{"formula": "Sc5Te6", "sg": "C2/m, no. 12", "xc": "r²SCAN+rVV10", "electronic density of states at the Fermi level N(EF) [per eV per atom]": 0.58}
{"formula": "Y2Au2Zn", "sg": "P4/mbm, no. 127", "xc": "r2SCAN meta-GGA", "electronic density of states at the Fermi level N(EF) [per eV per atom]": 0.80}
{"formula": "Ti2FeCo", "sg": "P4/mmm, no. 123", "xc": "r2SCAN meta-GGA", "electronic density of states at the Fermi level N(EF) [per eV per atom]": 0.44}
{"formula": "MoNi12Zn3", "sg": "P4/mmm, no. 123", "xc": "r2SCAN meta-GGA", "electronic density of states at the Fermi level N(EF) [per eV per atom]": 0.61}
{"formula": "Au3Cd", "sg": "I4/mmm, no. 139", "xc": "r2SCAN meta-GGA", "electronic density of states at the Fermi level N(EF) [per eV per atom]": 0.24}
{"formula": "Ba2MgZn3", "sg": "Cmcm, no. 63", "xc": "r2SCAN meta-GGA", "electronic density of states at the Fermi level N(EF) [per eV per atom]": 0.52}
{"formula": "Ta3Nb2Au2", "sg": "P-1", "xc": "r2SCAN meta-GGA", "electronic density of states at the Fermi level N(EF) [per eV per atom]": 0.75}
{"formula": "Rh3In2Se2", "sg": "R-3m, no. 166", "xc": "r2SCAN meta-GGA", "electronic density of states at the Fermi level N(EF) [per eV per atom]": 0.48}
{"formula": "ScAg2Au", "sg": "I-4m2, no. 119", "xc": "r2SCAN meta-GGA", "electronic density of states at the Fermi level N(EF) [per eV per atom]": 0.44}
{"formula": "NaCu2MnBr6", "sg": "C2/c, no. 15", "xc": "r²SCAN+U+rVV10", "electronic density of states at the Fermi level N(EF) [per eV per atom]": 0.53}
{"formula": "Zr2Cu2Zn", "sg": "P4/mbm, no. 127", "xc": "r2SCAN meta-GGA", "electronic density of states at the Fermi level N(EF) [per eV per atom]": 0.83}
{"formula": "ScNiSn3", "sg": "Cmmm, no. 65", "xc": "r2SCAN meta-GGA", "electronic density of states at the Fermi level N(EF) [per eV per atom]": 0.32}
{"formula": "Ca2CuAu", "sg": "P2_1/m, no. 11", "xc": "r2SCAN meta-GGA", "electronic density of states at the Fermi level N(EF) [per eV per atom]": 0.55}
{"formula": "YNi6Sn6", "sg": "Immm, no. 71", "xc": "r2SCAN meta-GGA", "electronic density of states at the Fermi level N(EF) [per eV per atom]": 0.38}
{"formula": "DyRu2Si2", "sg": "I4/mmm, no. 139", "xc": "r2SCAN meta-GGA", "electronic density of states at the Fermi level N(EF) [per eV per atom]": 0.42}
{"formula": "ZrV2Te6", "sg": "C2/m, no. 12", "xc": "r²SCAN+rVV10", "electronic density of states at the Fermi level N(EF) [per eV per atom]": 0.51}
{"formula": "Hf3NiAu2Al3", "sg": "P-62m, no. 189", "xc": "r2SCAN meta-GGA", "electronic density of states at the Fermi level N(EF) [per eV per atom]": 0.33}
{"formula": "ScZnGa", "sg": "P6_3mc, no. 186", "xc": "r2SCAN meta-GGA", "electronic density of states at the Fermi level N(EF) [per eV per atom]": 0.15}
{"formula": "La3Ir4Zn7", "sg": "C2/m, no. 12", "xc": "r2SCAN meta-GGA", "electronic density of states at the Fermi level N(EF) [per eV per atom]": 0.44}
{"formula": "Ti2VGa3", "sg": "Immm", "xc": "r2SCAN meta-GGA", "electronic density of states at the Fermi level N(EF) [per eV per atom]": 0.50}
{"formula": "La10In3Sn3", "sg": "P-62m, no. 189", "xc": "r2SCAN meta-GGA", "electronic density of states at the Fermi level N(EF) [per eV per atom]": 0.67}
{"formula": "Mg3RhIn3Ge2", "sg": "P-62m, no. 189", "xc": "r2SCAN meta-GGA", "electronic density of states at the Fermi level N(EF) [per eV per atom]": 0.30}
{"formula": "Y3CSb", "sg": "Cmcm, no. 63", "xc": "r2SCAN meta-GGA", "electronic density of states at the Fermi level N(EF) [per eV per atom]": 0.65}
{"formula": "Sr5Pt2Zn5", "sg": "C2/m, no. 12", "xc": "r2SCAN meta-GGA", "electronic density of states at the Fermi level N(EF) [per eV per atom]": 0.58}
{"formula": "Zr3TaV8", "sg": "R3m, no. 160", "xc": "r2SCAN meta-GGA", "electronic density of states at the Fermi level N(EF) [per eV per atom]": 1.51}
{"formula": "Co2Sn3", "sg": "P6_3/mmc, no. 194", "xc": "r2SCAN meta-GGA", "electronic density of states at the Fermi level N(EF) [per eV per atom]": 0.34}
{"formula": "BaSrCa2Au4", "sg": "R-3m", "xc": "r2SCAN meta-GGA", "electronic density of states at the Fermi level N(EF) [per eV per atom]": 0.56}
{"formula": "Ni2Zn", "sg": "P-3m1, no. 164", "xc": "r2SCAN meta-GGA", "electronic density of states at the Fermi level N(EF) [per eV per atom]": 0.45}
{"formula": "La5Ga2P", "sg": "Pnma, no. 62", "xc": "r2SCAN meta-GGA", "electronic density of states at the Fermi level N(EF) [per eV per atom]": 0.73}
{"formula": "Zr4GaAsN2", "sg": "P-6m2", "xc": "r2SCAN meta-GGA", "electronic density of states at the Fermi level N(EF) [per eV per atom]": 0.36}
{"formula": "Zr4AuC2", "sg": "Cmcm, no. 63", "xc": "r2SCAN meta-GGA", "electronic density of states at the Fermi level N(EF) [per eV per atom]": 0.55}
{"formula": "ScPd7P2", "sg": "I4/mmm, no. 139", "xc": "r2SCAN meta-GGA", "electronic density of states at the Fermi level N(EF) [per eV per atom]": 0.40}